compound & symmetry & case & method & remark & result \\
\hline
bare Cu(111) surface & - & H2O adsorbed on a full inhibitor layer of butylphosphonic acid (bound by BuPO3H2 → PC4H10O3* + ½ H2; 5.4 per nm²), 1.48 nm² periodic slab model & r²SCAN+rVV10 & this method missed its lab check on layers' densities and losses; includes a rearrangement of the surface & molecular E$_{ads}$, negative for exothermic adsorption -0.20 eV \\
a-In-Ga-O (cation ratio In:Ga = 1:5) & - & Ga atom (bonded to 4 O; to 5 O without the defect; 2.17 Å from the defect) at an O vacancy holding one H (charge -1; as H on metal; the missing O was bonded to 3 Ga; nearest metals Ga at 1.8 Å, Ga at 1.9 Å, Ga at 2.2 Å, Ga at 3.3 Å and Ga at 3.9 Å) & r2SCAN & such values missed their lab check; a learned potential made the glass; metals trap two of the electrons, and in HSE06 such forms are almost never as stable as charge +1 & C_Q(⁷¹Ga) 10.9 MHz; EFG tensor asymmetry 0.77 \\
4H-SiC & P6$_3$mc & Pt$_{\mathrm{Si}}$ center, polytype 4H, site Si_h, q = +2, N$_{def}$ = 1E20 cm^-3, T = 300 K, BTE-RTA, carrier scattering excluded & r²SCAN + T-matrix and Boltzmann transport & this method missed its lab check on dopants that give free carriers; the defect's scattering is probably a little low & frequency at which the cumulative κ$_L$ reaches 50% of its total 6.1 THz; Λ$_{ph}$ at 50% cumulative κ$_{ph}$ 95 nm \\
O–N bond scission in adsorbed NO on Mo(110) with an O precoverage of 10.7 × 10^14 cm⁻² & - & periodic surface cell of 1.12 square nanometres & r²SCAN+rVV10//rev-vdW-DF2 & the same calculation in rev-vdW-DF2 missed its lab check on clean surfaces' barriers; the layer rearranges into a higher form than its reference, and a lower one may exist; the layer has a lower arrangement that the search missed; the barrier may be too high, as the path starts above the reactants' lowest state; no saddle was found on the path & ΔE$_{max}$ of the proposed path vs. adsorbed reactant 0.42 eV; energy of the highest point on the proposed reaction path with respect to the isolated adsorbed products 3.80 eV \\
SiCl$_4$/α-Al$_2$O$_3$(0001) (clean surface) & - & non-dissociative adsorption, θ = 0.73 nm⁻² & r²SCAN+rVV10 & at best metastable, as a reacted form is lower in r2SCAN+rVV10 & net Bader charge of the adsorbate 0.00 e; vacuum level shift ΔE$_{vac}$ due to adsorption -0.37 eV \\
magnesium- and titanium-codoped wurtzite GaN, with 16.7% and 16.7% of cation sites occupied, respectively & - & zero stress, one Ga$_{32}$Mg$_8$Ti$_8$N$_{48}$ special quasirandom structure (SQS) & r²SCAN+rVV10 & - & mass density ρ 5.153 g/cc; effective polar phonon frequency normal to the c axis 544 cm-1; effective frequency of polar phonons polarised along c 502 cm-1 \\
reaction Ru(PhEt)(chd)(g) + 8 NH3(g) → Ru(s) + C6H6(g) + 8 HCN(g) + 14 H2(g) & - & PhEt: ethylbenzene, chd: 1,3-cyclohexadiene & ωB97M-V with measured sublimation enthalpies & this method missed its lab check & enthalpy change of the reaction at 298 K 14.22 eV \\
β-Si$_3$N$_4$ & - & In$_{\mathrm{Si}}$ center, q = -1, defect density 1×10²⁰ cm⁻³, RTA at 300 K, without phonon-carrier scattering & PBEsol (partly with r²SCAN force constants) + T-matrix and Boltzmann transport & the same calculation in r2SCAN missed its lab check on dopants that give free carriers; the defect's scattering is probably a little low; may not be converged in the phonon mesh; this method makes the pure crystal's conductivity far too high & frequency at which the cumulative κ$_L$ reaches 50% of its total 4.3 THz; Λ$_{ph}$ at 50% cumulative κ$_{ph}$ 46 nm \\
amorphous In-Ga-Zn-O (In:Ga:Zn = 1:2:1) & - & O atom (bonded to 1 In and 2 Ga at 1.83 to 2.06 Å), defect-free quenched configuration #1 & LAK on r²SCAN geometries & such values missed their lab check; a learned potential made the glass & C_Q(¹⁷O) 5.33 MHz \\
OH⁻-mediated W–O bond scission in the WO$_3$ model cluster WO$_2$(OH)-OWO$_2$OH in water & - & 1 further explicit water, etchant at 1 mol/L, hydrolysis & r²SCAN-D4/SMD//B3LYP-D4 & this method missed its lab check; the change with temperature is unreliable; the metal has fewer neighbors than in many solids, so may react far more easily than its film; the metal may hold too few waters; with so few waters the separated reactants lie too high, so the etchant seems too reactive; ωB97M-V's barriers on metals are below measured ones; forms with a further bridge, which can be much lower, were left out & log10 of the Eyring rate constant per bond (s⁻¹) at 80 °C and 1 M etchant 11.1 \\
free-standing Hf$_{0.5}$Zr$_{0.5}$O$_2$ slab (parent phase: tetragonal P42/nmc, orientation: (101), cation layers: 5) & - & indices in the a, b, c = 3.6, 3.6, 5.2 Å setting, Hf/Zr alternating plane by plane, after adsorption of 1 HF per side per 45 Å² cell & one-shot HSE06 on r²SCAN+rVV10 orbitals and geometries & this method missed its lab check; sensitive to the arrangement of H; the k-mesh can miss a band edge & bulk-based ionization potential (IP) of the surface with higher E$_{vac}$ 8.59 eV; IP (bulk VBM, lower-vacuum-level side) 8.52 eV \\
α-cristobalite SiO2(101) with 4.9 single silanols per nm² & - & band of the antisymmetric C-H stretch of CH3 bonded to C (2 modes per cell) at the reacting site after the step O-H* + Si(nPr)Cl3 → O-Si(nPr)Cl2* + HCl, 1.6 nm² cell & r²SCAN+rVV10 & not checked against measurements; the product may have lower forms & absolute IR intensity A per cell (E-field perpendicular to the surface) 22 km/mol \\
the gas-phase dissociative electron attachment e⁻ + RuH2(CO)2 → RuH(CO)2 + H⁻ & - & - & B2GP-PLYP-D3(BJ)//ωB97X-D3(BJ) & not checked against measurements & thermochemical threshold at 0 K 2.42 eV \\
gaseous RhI(CO)2 & - & name: dicarbonyliodorhodium & ωB97M-V//ωB97X-D3(BJ) & - & 2S+1 (ground state) 1 \\
cubic RhSi & P2$_1$3 & 0.2 at.% Si-rich & PBEsol + dilute-defect thermodynamics & the same calculation in r2SCAN missed its lab check on diffusion in compounds & effective activation energy for Rh vacancy-mediated diffusion at 300 °C (formation + migration) 2.87 eV; effective activation energy for Si vacancy-mediated diffusion at 300 °C (formation + migration) 3.44 eV; effective activation energy for diffusion via the Rh antisite-vacancy pair at 300 °C (formation + migration) 8.05 eV; effective activation energy for diffusion via the Rh interstitial at 300 °C (formation + migration) 6.69 eV; effective activation energy for diffusion via the Si interstitial at 300 °C (formation + migration) 4.48 eV \\
CH3C(CH2)CH3 transfer from adsorbed Ru(CH3C(CH2)CH3)Cl3 to the Al-terminated RuAl(100) surface to leave adsorbed RuCl3 & - & - & harmonic transition-state theory on r²SCAN+rVV10//rev-vdW-DF2 & the same calculation in rev-vdW-DF2 missed its lab check on barriers; only an estimate, as no saddle converged & log10(k$_f$/s⁻¹) at 200 °C 1.3; log10(k$_f$/s⁻¹) at 300 °C 3.8; log10(k$_f$/s⁻¹) at 400 °C 5.5 \\
otherwise bare (001) surface of tetragonal β-Mo$_2$N-type W$_2$N with adsorbed SiH$_4$ & - & coverage 0.68 per nm², reacted: split into SiH (on W) and 3 × H (on W), 3 Si-H bonds opened & r²SCAN+rVV10 & the surface is metastable, as it has a lower form & closest bonding distance of adsorbate Si to surface W 2.50 Å; closest bonding distance of adsorbate H to surface W 1.75 Å \\
GaN (0001) (otherwise H-covered, in-plane strain: −1.5%) & - & reaction NH2* + H* → NH3(g) (recombinative desorption) at two neighbouring top atoms (Ga-NH2 and Ga-H), 0.75 ML H coverage, 1.02 nm² surface cell & ωB97M-V//r²SCAN+rVV10 & not checked against measurements; the surface rearranged as it relaxed & overall reaction energy, products separated 3.19 eV; ΔE(ads. products), pre-desorption reaction energy 1.35 eV; desorption energy of the gaseous product 1.84 eV \\
Si & - & Ge$_{\mathrm{i}}$ center, spin magnetic moments of 0 and 1 μB in charge states 0 and -1, respectively & r2SCAN & one charge would lose its carrier to a band; such values missed their lab check & emission FWHM at 0 K for hole capture in charge state -1 0.07 eV \\
substitutional Cl atom in the topmost atomic layer of the stepped Ir(211) surface & - & Cl displaced from the lattice site after relaxation & rev-vdW-DF2 & this method missed its lab check on pure metals & formation energy of substitutional Cl on the Ir site relative to HCl(g) − 1/2 H$_2$(g) and Ir(s) -0.96 eV; segregation energy E$_{seg}$ with respect to the same type of site at a depth of 4.6 Å (negative if this site is favoured) -5.76 eV \\
pristine rutile TiO$_2$(110) after substitution of 2 Cl for each of 1.7 O/nm² & - & in-plane supercell area: 1.15 nm2 & r²SCAN+rVV10 & a rebuilt layer, which a real surface needn't reach; from a provisional projection; sensitive to the slab's thickness & mean Cl-Ti ICOHP for added chlorine bonded to 1 Ti -5.04 eV; avg. Cl-Ti bond order from ICOBI, added Cl on 1 Ti 1.08 \\
cubic TiC & Fm$\bar{3}$m & (111) coherent twin boundary with a cation twin plane & RPBE on r²SCAN geometries & not checked against measurements & fault energy per unit area 870 mJ/m² \\
orthorhombic Mo$_2$BC & Cmcm & r2SCAN-optimized geometry with lattice parameters c < a < b & r²SCAN + SOC & the lattice has imaginary phonons at 295 K in one or more functionals & areal ballistic conductance for transport normal to the (001) plane 0.765 ×10¹⁵ S/m²; areal ballistic conductance for transport normal to the (100) plane 0.783 ×10¹⁵ S/m²; areal ballistic conductance for transport normal to the (010) plane 0.399 ×10¹⁵ S/m²; areal ballistic conductance for transport normal to the (110) plane 0.776 ×10¹⁵ S/m²; areal ballistic conductance for transport normal to the (101) plane 0.757 ×10¹⁵ S/m²; areal ballistic conductance for transport normal to the (011) plane 0.757 ×10¹⁵ S/m² \\
cubic CaF$_2$ & Fm$\bar{3}$m & Cu$_{\mathrm{i}}$ diffusion, path: the lowest for long-range travel, charge +1 & PBEsol & not checked against measurements & lowest eigenvalue of the saddle-point elastic dipole tensor relative to the orientation-averaged ground state (positive for lattice expansion) 1.6 eV; middle eigenvalue of ΔP = P$_{saddle}$ − ⟨P$_{ground}$ state⟩, with ⟨ ⟩ the average over orientations (positive for lattice expansion) 8.4 eV; largest principal value of the saddle-point elastic dipole tensor relative to the orientationally averaged ground-state dipole tensor (positive for lattice expansion) 13.3 eV \\